Computed values

compound & symmetry & case & theory & remark & result \\
\hline
reduced-density amorphous InGaZnO$_4$ (ρ = 5.24 g cm⁻³) & - & O atom (bonded to 1 In, 1 Ga and 1 Zn; 2.69 Å from the defect) at an O vacancy (charge 0; the missing O was bonded to 1 In, 1 Ga and 1 Zn; nearest metals In at 1.4 Å, Ga at 1.4 Å, Zn at 2.6 Å, Zn at 3.4 Å and Zn at 3.5 Å) & DFT (r2SCAN) & such values missed their lab check; a learned potential made the glass & C_Q (e²qQ/h) of ¹⁷O 5.38 MHz; asymmetry parameter η of the electric field gradient tensor 0.13 \\
NiAl & Pm$\bar{3}$m, cubic & lithium diffusing by the vacancy mechanism, Al-site substitutional–vacancy pair, vacancy also on the Al site & RPBE on r2SCAN geometries & the same calculation in r2SCAN missed its lab check; an upper bound & Q at fixed vacancy concentration 1.79 eV \\
a-SiO$_2$ with an OH site density of 4.1 sites/nm² & - & tetrakis(dimethylamido)hafnium adsorbed on a full inhibitor layer of trimethoxy(phenyl)silane (bound by SiPh(OMe)3 + H* → SiC8H11O2* + CH4O; 2.1 per nm²), lateral cell area: 1.45 nm² & r2SCAN+rVV10 & not checked against measurements; one patch of a glass that a learned potential made; the slab has a lower form & energy change on adsorption of the intact molecule (negative if bound) -0.87 eV \\
O vacancy near an interface of the Hf$_{0.5}$Zr$_{0.5}$O$_2$/SiO$_2$/Si(001) stack & - & 2.3 Å into the amorphous SiO2 from interface 3, the second interface of SiO2 with Hf0.5Zr0.5O2, at a site bonded to 2 Si & HISS & one site in one model; shallow levels aren't counted; includes a wider rearrangement of the stack & stable charge state q for E$_F$ = E$_V$ (Si) 2 e; equilibrium charge state at E$_F$ = E$_C$ in Si 0.00 e \\
free-standing Hf$_{0.5}$Zr$_{0.5}$O$_2$ slab (parent phase: antipolar orthorhombic Pbca, orientation: (100), cation layers: 3) & - & orientation given in the axes of a 10.0 × 5.2 × 5.1 Å cell, Hf planes alternating with Zr planes, both faces clean & one-shot HSE06 on r2SCAN+rVV10 orbitals and geometries & not checked against measurements & energy of the parent bulk crystal relative to the bulk monoclinic (P21/c) phase 54.8 meV per cation \\
Si0.5Ge0.5(100)-(2×1), with one F on each dimer atom & - & etch step (*Ge)2(*GeF)SiF + F(g) → (*Ge)2SiF2 + *GeF• (F• breaking the Si-Ge dimer bond, from the Si side), at a site where one Si atom starts bonded to F at 1.59, Ge at 2.38, Ge at 2.39, Ge at 2.46 Å, 1.22 nm² cell & r2SCAN+rVV10 & one random arrangement of the alloy & reaction ZPE change, ΔZPE_rxn (product minus separated reactants) 0.06 eV \\
pristine Ru(0001) & - & Cl atom (bonded to 3 Ru of the surface) of the adsorbed product of the step BCl3 → BCl2* + Cl*, areal coverage of 0.99 per square nanometer & r2SCAN+rVV10 & the product may have lower forms & shortest Cl–Ru_surf bond distance 2.43 Å; longest Cl–Ru bond length to the surface 2.47 Å; vertical position with respect to the top non-H surface atom prior to adsorption 1.9 Å \\
wurtzite Al$_{0.75}$Sc$_{0.25}$N containing 16.7 at.% gallium relative to total cations & - & (0001) monodomain film, in-plane biaxial strain +1%, a single quasi-random Al$_{28}$Sc$_{12}$Ga$_8$N$_{48}$ configuration & DFT (r2SCAN) & the same calculation in r2SCAN+rVV10 missed its lab check & piezoelectric modulus d$_{33}$,f of a laterally clamped film along the surface normal 9.36 pm/V \\
amorphous sp² network of BN & - & reaction B-N + HF → B-F + H-N of one molecule with one B-N bond, lowest of all such bonds tested & rev-vdW-DF2 on r2SCAN+rVV10 geometries & barely checked against measurements; the glass is a bond-switching model; probably about 0.2 eV too low, to judge by coupled cluster on molecules; the molecule may have easier ways to react & transition state energy E$_{TS}$ (referenced to the free gas and pristine glass) -0.53 eV \\
hydroxylated monoclinic ZrO$_2$($\bar{1}$11) facet bearing 4.5 bridging OH groups per square nanometer & - & reaction O-H* + HfCp2Cl2 → O-Hf(C5H5)2Cl* + HCl (HfCp2Cl2 = dichlorobis(cyclopentadienyl)hafnium), lateral cell area: 1.33 nm² & r2SCAN+rVV10 & not checked against measurements & ΔE, separated reactants → separated products -0.63 eV \\
diamond cubic Si & Fd-3m & S on Si's site next to interstitial N, net spin 0 μB at charge +1 and 1 μB at charge 0 & DFT (r2SCAN) & depends on the cell's size; this method missed its lab check & (+1/0) CTL above the VBM 0.75 eV; (+1/0) CTL below the CBM 0.02 eV \\
gas-phase dissociative electron attachment e⁻ + IrMeCl → IrMe + Cl⁻ & - & - & B2GP-PLYP-D3(BJ)//ωB97X-D3(BJ) & not checked against measurements; a ground state's spin is unsure & thermodynamic threshold (T = 0 K) -0.22 eV \\
Ir at the Pd site of monolayer PdSe$_2$ in the pentagonal phase (free-standing) & - & - & hybrid DFT (HSE06) & a hybrid suits the metal reservoir poorly; not checked against measurements & formation energy when neutral (from fcc Ir and fcc Pd) 1.46 eV \\
bixbyite Y$_2$O$_3$ & - & nitrogen-on-oxygen substitution (NO), charge +3, spin 1, about C1 symmetry, nucleus: O with 4 Y at 2.28 to 2.31 Å, 2.88 Å from the atom with the most spin & r2SCAN on HSE06 geometries & this charge is never the stable one; in a test radical the isotropic part was over 25% off the all-electron value & isotropic ¹⁷O HFCC -3.64 MHz; anisotropic ¹⁷O hyperfine coupling constant b (A∥ = a + 2b) -3.44 MHz \\
C-type Sc$_2$O$_3$ & - & complex formed by a nitrogen-on-oxygen substitution and hydrogen in an interstitial position (N$_\text{O}$–H$_\text{i}$), defect charge 0, C1 point symmetry & RPBE at r2SCAN's lattice & - & bond length r(H–N) in the defect centre 1.034 Å; H···A distance (A = nearest acceptor faced by the defect H, here O) 1.905 Å \\
the aqueous cleavage of the Ga-Sb bond of Ga(OH)2(H2O)-SbH2 (a cluster model of GaSb) by acid hydrolysis with H3O⁺ & - & 3 further explicit waters, etchant at 1 mol/L, hydrolysis & ωB97M-V/SMD//B3LYP-D4 & this method missed its lab check; the change with temperature is unreliable; the metal has fewer neighbors than in many solids, so may react far more easily than its film; the metal may hold too few waters; ωB97M-V's barriers on metals are below measured ones & Gibbs free energy barrier at 80 °C (largest rise from the reactants or any preceding minimum) 97.0 kJ mol⁻¹; base-10 logarithm of the per-bond Eyring rate in s⁻¹ at 80 °C and an etchant concentration of 1 mol L⁻¹ -1.5; Gibbs free energy barrier at 160 °C (largest rise from the reactants or any preceding minimum) 112.0 kJ mol⁻¹; base-10 logarithm of the per-bond Eyring rate in s⁻¹ at 160 °C and an etchant concentration of 1 mol L⁻¹ -0.5 \\